DFT results

Calculations on the reaction CF3C(O)2CHC(CF3)O* → CHC(CF3)O* + CF3C(O)O* on Ru(0001) with rev-vdW-DF2 yield a C–C distance at the transition state (breaking bond) of 1.98 Å, a magnitude of the imaginary frequency at the transition state in the rigid-slab approximation of 413 1/cm, a net charge on the adsorbate at the saddle point (Bader partitioning) of -1.40 e and an E_ZPE(TS) − E_ZPE(IS) of -0.03 eV.
Calculations on the reaction AlH2(Me-amd)* → AlH(Me-amd)* + H* on Al/Ir-terminated IrAl(110) (Me-amd: N,N'-dimethylacetamidinate) with harmonic transition-state theory on RPBE//rev-vdW-DF2 (remark: a bond is so stretched that an adsorbate may be little more than its pieces) yield a lg(k_fwd/s⁻¹) at 200 °C of 12.1, a lg(k_fwd/s⁻¹) at 300 °C of 12.3, a lg(k_fwd/s⁻¹) at 400 °C of 12.5 and a log10 of the reverse rate constant in s⁻¹ at 300 °C, per site at unit coverages of 10.3.
With DFT-PBEsol, we obtain for h-BN-like Al0.75Sc0.25N with 16.7% La substitution on the cation sublattice, layers constrained to be planar (stress-free, Al28Sc12La8N48 SQS supercell, one configuration) (remark: not checked against measurements) an energy difference from the wurtzite phase, E − E_wurtzite of 139.5 meV per formula unit.
With hybrid DFT (HSE06), we obtain for a lithium substitutional on zinc (LiZn) in IGZO [P2/m] (Ga and Zn ordered in rows, charge +1, spin 1, about C1 symmetry, nucleus: O with 1 Ga at 1.91 Å, 1 Li at 1.97 Å and 1 Zn at 2.03 Å, with the most spin, mean of 2 alike) a smallest-magnitude principal value of the ¹⁷O hyperfine tensor of 36.1 MHz, a ¹⁷O HFC principal value Aii (second largest in magnitude) of 36.9 MHz, a ¹⁷O principal hyperfine coupling constant (largest in magnitude) of -150 MHz and a core contribution to the ¹⁷O Fermi contact term of 53.3 MHz.
Calculations on C2H2* dissociation to 2 CH* on Rh(111) pre-covered with 11.9 O atoms/nm² (slab area 1.01 × 10⁻¹⁴ cm² per cell) with RPBE//rev-vdW-DF2 (remark: not checked against measurements; the layer rearranges into a higher form than its reference, and a lower one may exist) yield an energy of reaction with all species adsorbed separately of -0.13 eV.
With DD-r²SCAN, we obtain for an oxygen substitutional on phosphorus (OP) in zinc-blende gallium phosphide [F-43m] (total magnetic moment 0 μB for q = +1 and 1 μB for q = 0) (remark: this level is far from its measurements; such values missed their lab check) a Franck–Condon shift dFC in charge state +1, from the geometry of charge state 0 of 0.46 eV, a Huang–Rhys factor for lattice relaxation after the charge-state change 0 → +1, evaluated in charge state +1 of 26, an effective vibrational quantum ħΩ at charge +1 along the generalized coordinate Q between charge states +1 and 0 of 17 meV, a Franck–Condon shift dFC in charge state 0, from the geometry of charge state +1 of 0.33 eV, a Huang–Rhys factor for lattice relaxation after the charge-state change +1 → 0, evaluated in charge state 0 of 19 and an effective vibrational quantum ħΩ at charge 0 along the generalized coordinate Q between charge states +1 and 0 of 16 meV.
Calculations on the reaction HfCl4 → HfCl3* + Cl* at a full inhibitor layer of trimethoxy(phenyl)silane (bound by SiPh(OMe)3 + H* → SiC8H11O2* + CH4O; 2.5 per nm²) on amorphous HfO2 with 6.7 OH per nm² (1.19 nm² cell, gas at 10 Pa) with transition-state theory on r²SCAN+rVV10 (remark: not checked against measurements; an unconfirmed saddle; one patch of a glass that a learned potential made; with estimated vibrations) yield a log10 A (s⁻¹), reaction from the adsorbed state, 250 °C of 13.2 and a log10 of the rate constant from the adsorbed state in s⁻¹ at 250 °C of -6.5.
Calculations on the reaction MoO2Cl* → MoO2* + Cl* (further dissociation; following MoO2Cl2 → MoO2Cl* + Cl*; the grafted Mo is bonded to two O of the surface) on bare anatase TiO2 (101) slab (slab model with a 1.16 nm² lateral cell) with rev-vdW-DF2//r²SCAN+rVV10 (remark: not checked against measurements) yield a reaction energy (ΔE_rxn) of 0.08 eV and a reaction energy to the product at the most stable site found of -0.14 eV.
With r²SCAN-D4/SMD//B3LYP-D4 with no outer waters and a literature proton hydration energy, we obtain for H⁺ release from [Zn(C2H8N2)(H2O)4]²⁺ yielding [Zn(C2H8N2)(OH)(H2O)2]⁺ + H2O in water (ligand, in any protonation state: ethylenediamine) (remark: the same calculation in ωB97M-V/SMD missed its lab check; the method's mean absolute error on like measurements is 4.0 log units) an acidity constant pK_a at 25 °C of 8.5.
With transition-state theory on optB88-vdW//r²SCAN+rVV10, we obtain for the reaction [CHO2]* + HfCl4 → Cl* + [CHO2]HfCl3 at a full inhibitor layer of HCOOH (bound by HCOOH + OH* → CHO2* + H2O; 4.1 per nm²) on non-crystalline SiO2 with 4.1 surface OH groups per square nanometer (A = 1.45 nm², P = 10 Pa) (remark: not checked against measurements; from a constrained structure, not a true saddle; one patch of a glass that a learned potential made; the slab has a lower form; with estimated vibrations) an Ea(from adsorbed state, 250 °C) in the Arrhenius rate law of 1.33 eV, a log10 of the rate constant from the adsorbed state in s⁻¹ at 250 °C of 0.3, a log10 of the back-reaction rate constant in s⁻¹ at 250 °C of 4.1 and a decadic logarithm of the reaction probability per incident molecule at 250 °C of -5.4.
Calculations on the perovskite polymorph of KNbO3 ((001) film at +1% biaxial strain, space group Amm2) with HSE06 on r²SCAN+rVV10 geometries (remark: not checked against measurements) yield a calculated Eg of 3.4 eV.
With harmonic transition-state theory on optB88-vdW//rev-vdW-DF2, we obtain for decomposition of adsorbed CHC to adsorbed CH and adsorbed atomic carbon on Al/Sc-terminated Al3Sc(111) (remark: the same calculation in rev-vdW-DF2 missed its lab check on barriers) a lg(k_fwd/s⁻¹) at 200 °C of 2.4, a lg(k_fwd/s⁻¹) at 300 °C of 4.3 and a lg(k_fwd/s⁻¹) at 400 °C of 5.7.
Calculations on the reaction BuSH → SBu* + H* (by S-H scission, opening one of the surface's Si-Ge bonds; BuSH = butanethiol) on Si0.5Ge0.5(100), with OH on each dimer's Si and H on its Ge, on alternate sides of the row (1.22 nm² of surface per supercell) with optB88-vdW//r²SCAN+rVV10 (remark: r2SCAN+rVV10 missed its lab check on barriers; one random arrangement of the alloy) yield an Ea from the adsorbed state of 1.14 eV and a transition-state energy relative to the separated reactants of 0.37 eV.
Calculations on monolayer MoS2 with an adsorbed Pt_6 cluster (without surface reaction) with r²SCAN+rVV10 (remark: this method missed its lab check) yield an energy of the heaped or upright form less the flat-lying form of -1.21 eV.
Calculations on the bond scission of adsorbed CNH2 that gives CNH* and H* on molybdenum (110) with harmonic transition-state theory on optB88-vdW//rev-vdW-DF2 (remark: the same calculation in rev-vdW-DF2 missed its lab check on barriers) yield a lg(k_fwd/s⁻¹) at 200 °C of 2.7, a lg(k_fwd/s⁻¹) at 300 °C of 4.5, a lg(k_fwd/s⁻¹) at 400 °C of 5.8 and a log10 of the reverse rate constant in s⁻¹ at 300 °C, per site at unit coverages of -2.2.
Calculations on the reaction BH2OCH(CH2N(CH3)2)(CH3)* → BHOCH(CH2N(CH3)2)(CH3)* + H* on Cu(111) with harmonic transition-state theory on rev-vdW-DF2 (remark: this method missed its lab check on barriers) yield a lg(k_fwd/s⁻¹) at 200 °C of 10.6, a lg(k_fwd/s⁻¹) at 300 °C of 11.1, a lg(k_fwd/s⁻¹) at 400 °C of 11.4, a log10 of the reverse rate constant in s⁻¹ at 300 °C, per site at unit coverages of 10.6 and a log10 of the reactive uptake coefficient per gas-surface collision at T = 300 °C of -1.1.